C₂₀H₁₁ClN₂O₂ (No. 2) | r2SCAN+rVV10 | ΔE_hull 279 meV/atom | cohesive energy of the solid 5.52 eV per atom | crystal density 1.58 g/cm3
La₄RhAu (No. 124) | DFT-r2SCAN | Au 5d PDOS per atom integrated over occupied states 9.5 | normalized first moment of the occupied Au 5d projected density of states about E_F -4.97 eV
Ca₂Au₂Bi (No. 127) | r2SCAN+rVV10 | reflectance at 450 nm 46 % | reflectance at 550 nm 68 % | reflectance at 633 nm 69 % | reflectance at 650 nm 69 %
HfZrAl (No. 194) | DFT-r2SCAN | Hf 5d PDOS per atom integrated over occupied states 3.1 | normalized first moment of the occupied Hf 5d projected density of states about E_F -1.56 eV | Zr 4d PDOS per atom integrated over occupied states 3.1 | normalized first moment of the occupied Zr 4d projected density of states about E_F -1.45 eV | Al 3p PDOS per atom integrated over occupied states 2.4 | normalized first moment of the occupied Al 3p projected density of states about E_F -2.17 eV
Cs2Cu3ZrF12 (P21/m) | r2SCAN shifted to the HSE06 gap | photon energy at which the direct absorption coefficient reaches 1 μm⁻¹ 4.23 eV | theoretical E_onset − E_g 0.09 eV | photon energy at which the direct absorption coefficient reaches 10 μm⁻¹ 5.66 eV | α_direct at λ = 589 nm 0.00 per μm | theoretical maximum power conversion efficiency of a 0.5 μm thick solar cell from direct absorption 0.0 %
PtCOCl₂ (No. 84) | r2SCAN+rVV10 | average Bader volume per Pt atom 21.2 Å3 | average Bader volume per C atom 9.3 Å3 | average Bader volume per O atom 19.1 Å3 | average Bader volume per Cl atom 27.2 Å3
La₂CoCuC (No. 123) | DFT-r2SCAN | minimum cobalt–carbon bond distance d_min 1.81 Å | minimum lanthanum–carbon bond distance d_min 2.66 Å | minimum lanthanum–copper bond distance d_min 3.22 Å
CaZn₂P₂ (No. 164) | DFT-r2SCAN | ratio of bulk modulus to shear modulus 1.48 | longitudinal sound velocity 5.90 km/s | shear wave velocity 3.52 km/s | average sound velocity 3.90 km/s | Debye characteristic temperature 435 K | minimum phonon thermal conductivity 1.0 W/mK
BaFeN₂ (No. 64) | DFT-r2SCAN | effective hole mass parallel to a 1.1 m_e | effective hole mass along the crystallographic c axis 6.8 m_e | hole mass along the b-axis 12 m_e
La₃RhSn (No. 38) | DFT-r2SCAN | ħω_p 1.42 eV | RMS Fermi velocity 2.17 ×10⁵ m/s | ρλ 59.2 ×10⁻¹⁶ Ω m² | minimum plasma energy ħω_p 1.24 eV | largest intraband plasma frequency 1.54 eV | figure of merit ρλ along the optimal transport axis 52.8 ×10⁻¹⁶ Ω m²
HfZr₄Ru (No. 12) | DFT-r2SCAN | modulus of rigidity (G) 55.4 GPa | modulus of elasticity 143 GPa | Poisson's ratio (μ) 0.29 | crystal density 8.54 g/cm3 | bulk modulus (K) 115 GPa | A^U 0.21
Ba2Zn3Al5 (P-4m2) | DFT-r2SCAN | elastic stiffness constant C11 95.5 GPa | elastic stiffness constant C12 23.2 GPa | elastic stiffness constant C13 39.3 GPa | elastic stiffness constant C33 81.3 GPa | elastic stiffness constant C44 41.7 GPa | elastic stiffness constant C66 28.7 GPa
LaZrS₃ (No. 63) | DFT-r2SCAN | L* 49 | a* 7 | CIE b* -14 | CIELAB chroma 16
VPdAl2 (P4/mmm) | DFT-r2SCAN | interband imaginary permittivity ε″ at 3 eV 13 | interband imaginary permittivity ε″ at 5 eV 7.6
Ca2NiZn4Ga3 (P-4m2) | DFT-r2SCAN | theoretical E_gap 0.00 eV
MgNiIrIn (No. 216) | DFT-r2SCAN | bulk modulus B 144 GPa